Computed values

Ag2SnAsSe2S2 (P1) (2:2 superlattice) was studied in PET-OMAD-S (machine-learned potential), where its volume equals 20.6 Å³/atom. BaCaZrPbO6 (Cm) (1:1 superlattice) was studied in SevenNet-l3i5 (machine-learned potential), where its volume equals 14.9 Å³/atom. Cr4BC (P4/nbm) (1:1 superlattice) was studied in r²SCAN, where its volume equals 9.0 Å³/atom. Within SevenNet-l3i5 (machine-learned potential), MoRh2Al3 (P4/mmm) (remark: doubtful: it relaxed to a cell whose proportions differ from the given one's by over 8%) is found to have a volume of 14.1 Å³/atom. Within revTPSS, HfAuGeSi (P4/nmm) is found to have a volume of 17.0 Å³/atom. Within PET-OMat-S (machine-learned potential), Ca2La2Zn2Al (R-3m) (2:2 superlattice) is found to have a volume of 28.8 Å³/atom. Within HISS, TaMn2B (Cmcm) is found to have a volume of 10.9 Å³/atom. CoAlSi (P4/nmm) was studied in GGA-PBEsol, where its volume equals 13.0 Å³/atom.